Calculations on Er₂(C₂O₄)(HPO₃)₂·4H₂O (No. 2) with r2SCAN meta-GGA yield a C24 of 9.0 GPa, a C25 of 2.7 GPa, a C26 of -15.3 GPa, a C34 of 7.9 GPa, a C35 of 13.7 GPa and a C36 of -3.2 GPa.
With r2SCAN meta-GGA, we obtain for CePt₄In (No. 216) a C11 of 245 GPa, a C12 of 144 GPa and a C44 of 81.6 GPa.
Calculations on C₁₂H₂₄Cl₂CuMn₂N₄O₈ (No. 2) with r²SCAN+rVV10 yield a C44 of 9.4 GPa, a C55 of 13.5 GPa, a C66 of 11.5 GPa, a C14 of -1.7 GPa, a C15 of -1.6 GPa and a C16 of -0.7 GPa.
Calculations on Ba₄Rh₃O₁₀ (No. 14) with r2SCAN meta-GGA yield a C11 of 169 GPa, a C12 of 72.3 GPa, a C13 of 72.0 GPa, a C22 of 154 GPa, a C23 of 74.3 GPa and a C33 of 151 GPa.
Calculations on PrHo₃S₆ (No. 11) with r2SCAN meta-GGA yield a C44 of 40.2 GPa, a C55 of 37.5 GPa, a C66 of 27.5 GPa, a C15 of 0.2 GPa, a C25 of -1.1 GPa and a C35 of -9.8 GPa.
Calculations on Ti₆NiRh (No. 139) with r2SCAN meta-GGA yield a C11 of 221 GPa, a C12 of 111 GPa, a C13 of 114 GPa, a C33 of 180 GPa, a C44 of 82.5 GPa and a C66 of 69.7 GPa.
Calculations on Mn₂Pd₄Pt₃ (No. 12) with r2SCAN meta-GGA yield a C46 of -3.4 GPa.
Calculations on BaCu₂SiSe₃S (No. 1) with r²SCAN+rVV10 yield a C44 of 11.1 GPa, a C55 of 17.4 GPa, a C66 of 22.5 GPa, a C14 of 4.5 GPa, a C15 of -1.7 GPa and a C16 of 0.9 GPa.
Calculations on RhIr2Ga6 (P-3m1) with r2SCAN meta-GGA yield a C11 of 187 GPa, a C12 of 128 GPa, a C13 of 124 GPa, a C33 of 191 GPa, a C44 of 23.2 GPa and a C14 of -7.4 GPa.
Calculations on Dy₂(SO₃)₂(SO₄)·2H₂O (No. 15) with r2SCAN meta-GGA yield a C11 of 128 GPa, a C12 of 35.9 GPa, a C13 of 28.2 GPa, a C22 of 143 GPa, a C23 of 33.4 GPa and a C33 of 135 GPa.
With r²SCAN+U, we obtain for SrZnNi(PO₄)₂ (No. 2) a C24 of -7.1 GPa, a C25 of 8.2 GPa, a C26 of 8.7 GPa, a C34 of 3.1 GPa, a C35 of 7.2 GPa and a C36 of 2.4 GPa.
With r2SCAN meta-GGA, we obtain for LaMgPd (No. 189) a C11 of 82.3 GPa, a C12 of 46.6 GPa, a C13 of 55.1 GPa, a C33 of 90.2 GPa and a C44 of 29.0 GPa.
Calculations on Ca₄CoNi₂C₅ (No. 12) with r2SCAN meta-GGA yield a C44 of 32.5 GPa, a C55 of 79.2 GPa, a C66 of 11.2 GPa, a C15 of -21.2 GPa, a C25 of 0.0 GPa and a C35 of -18.6 GPa.
With r2SCAN meta-GGA, we obtain for Y₃Si₃O₁₀F (No. 14) a C46 of -16.1 GPa.
Calculations on MgPd8Cu2 (C2/m) with r2SCAN meta-GGA yield a C44 of 79.2 GPa, a C55 of 30.9 GPa, a C66 of 83.9 GPa, a C15 of -21.4 GPa, a C25 of 8.9 GPa and a C35 of 16.3 GPa.
With r2SCAN meta-GGA, we obtain for ZnIn₈Sn₂ (No. 12) (remark: elastically unstable) a C44 of -2.3 GPa, a C55 of 8.7 GPa, a C66 of 0.4 GPa, a C15 of -4.4 GPa, a C25 of 1.8 GPa and a C35 of 4.4 GPa.